r2SCAN meta-GGA predicts that Sn₂Pt₂VSc (space group Pmn2₁, #31) has an elastic stiffness constant C11 of 200 GPa, an elastic stiffness constant C12 of 80.3 GPa, an elastic stiffness constant C13 of 90.6 GPa, an elastic stiffness constant C22 of 195 GPa, an elastic stiffness constant C23 of 92.9 GPa and an elastic stiffness constant C33 of 187 GPa.

r2SCAN meta-GGA predicts that Nd₄B₄O₁₁F₂ (space group C2/c, #15) has an elastic stiffness constant C44 of 73.2 GPa, an elastic stiffness constant C55 of 65.2 GPa, an elastic stiffness constant C66 of 71.2 GPa, an elastic stiffness constant C15 of -15.2 GPa, an elastic stiffness constant C25 of -5.8 GPa and an elastic stiffness constant C35 of -3.6 GPa.

r2SCAN meta-GGA predicts that Zn₃Tm (space group Pnma, #62) has an elastic stiffness constant C11 of 123 GPa, an elastic stiffness constant C12 of 61.6 GPa, an elastic stiffness constant C13 of 65.4 GPa, an elastic stiffness constant C22 of 158 GPa, an elastic stiffness constant C23 of 48.6 GPa and an elastic stiffness constant C33 of 145 GPa.

r2SCAN+rVV10 gives NbOIBr₂ (space group C2, #5) an elastic stiffness constant C11 of 22.9 GPa, an elastic stiffness constant C12 of 5.1 GPa, an elastic stiffness constant C13 of 6.5 GPa, an elastic stiffness constant C22 of 79.2 GPa, an elastic stiffness constant C23 of 10.3 GPa and an elastic stiffness constant C33 of 39.7 GPa.